crystal  case  functional  result
gaseous GeMe3(iPr-amd)  iPr-amd: N,N'-diisopropylacetamidinato  PBE0-D3(BJ)  min. d(Ge-C) (central atom–ligand) 1.945 angstrom; longest germanium-carbon distance from centre to ligand 1.962 angstrom; min. d(Ge-N) (central atom–ligand) 1.900 angstrom; longest germanium-nitrogen distance from centre to ligand 2.714 angstrom; IAO atomic charge at the Ge centre 1.10 e; central-atom Ge charge from Bader charge analysis 1.76 e
gaseous GeMe3(OAc)⁺  doublet, cation of: (acetato)trimethylgermane  ωB97X-D3(BJ)  minimum Ge–C distance between central atom and ligand 1.914 angstrom; maximum centre-to-ligand Ge–C distance 2.505 angstrom; minimum Ge–O distance between central atom and ligand 1.910 angstrom; maximum centre-to-ligand Ge–O distance 1.981 angstrom; C-Ge-C bond angle (min.) 91 °; maximum bond angle θ(C-Ge-C) 130 °
gaseous GeCpMe3  name: (cyclopentadienyl)trimethylgermane  ωB97X-D3(BJ)  minimum Ge–C distance between central atom and ligand 1.952 angstrom; maximum centre-to-ligand Ge–C distance 3.599 angstrom; C-Ge-C bond angle (min.) 110 °; maximum bond angle θ(C-Ge-C) 111 °; smallest angle between the Ge–C and Ge–Cp vectors 86 °; maximum C–Ge–Cp_cent angle 119 °
gaseous GeMe3(NH2)⁺  doublet, cation of: aminotrimethylgermane  ωB97X-D3(BJ)  minimum Ge–C distance between central atom and ligand 1.925 angstrom; maximum centre-to-ligand Ge–C distance 1.937 angstrom; d(Ge–N) 2.003 angstrom; C-Ge-C bond angle (min.) 116 °; maximum bond angle θ(C-Ge-C) 118 °; C-Ge-N bond angle (min.) 99 °
gaseous GeMe3(iPr)  name: isopropyltrimethylgermane  ωB97X-D3(BJ)  minimum Ge–C distance between central atom and ligand 1.955 angstrom; maximum centre-to-ligand Ge–C distance 1.966 angstrom; C-Ge-C bond angle (min.) 109 °; maximum bond angle θ(C-Ge-C) 110 °
gaseous Ge(allyl)Cl3⁺  doublet, cation of: (allyl)trichlorogermane  ωB97X-D3(BJ)  minimum Ge–C distance between central atom and ligand 2.100 angstrom; maximum centre-to-ligand Ge–C distance 3.566 angstrom; Ge–Cl interatomic distance (central atom to ligand) 2.090 angstrom; Cl-Ge-Cl bond angle (min.) 113 °; maximum bond angle θ(Cl-Ge-Cl) 114 °; smallest Cl-Ge-allyl angle 86 degrees
gaseous GeMe3(CH2Ph)⁺  doublet, cation of: (benzyl)trimethylgermane  ωB97X-D3(BJ)  minimum Ge–C distance between central atom and ligand 1.932 angstrom; maximum centre-to-ligand Ge–C distance 2.156 angstrom; C-Ge-C bond angle (min.) 99 °; maximum bond angle θ(C-Ge-C) 115 °
gaseous GeMe2(iPr)⁻  singlet, anion of: isopropyldimethylgermanium  ωB97X-D3(BJ)  minimum Ge–C distance between central atom and ligand 2.041 angstrom; maximum centre-to-ligand Ge–C distance 2.049 angstrom; C-Ge-C bond angle (min.) 95 °; maximum bond angle θ(C-Ge-C) 96 °